splitting of surface-bound N2O into surface-bound NO and N on the ruthenium (0001) surface already carrying 1.9 cyclopentadienyl ligands per square nanometer, supercell area of 1.59 nm² by RPBE//rev-vdW-DF2 (remark: the clean surface's value is doubtful; the clean surface's cell may differ in width) -> transition-state destabilization relative to the clean surface, both energies referenced to the gas (positive = less stable) -0.06 eV
HCOOH* → CHOH* + O* on EtCp-precovered Rh(211) (1.7 EtCp/nm²), supercell area of 1.78 nm² by optB88-vdW//rev-vdW-DF2 (remark: the same calculation in rev-vdW-DF2 missed its lab check on clean surfaces' barriers; the clean surface's cell may differ in width) -> transition-state destabilization relative to the clean surface, both energies referenced to the gas (positive = less stable) -0.09 eV
the reaction HCOOH* → CHOH* + O* on Ir(211) precovered with 1.6 (MeCp) per nm², 1.82 nm² cell by rev-vdW-DF2 (remark: this method missed its lab check on clean surfaces' barriers; the clean surface's cell may differ in width) -> transition-state destabilization relative to the clean surface, both energies referenced to the gas (positive = less stable) -0.06 eV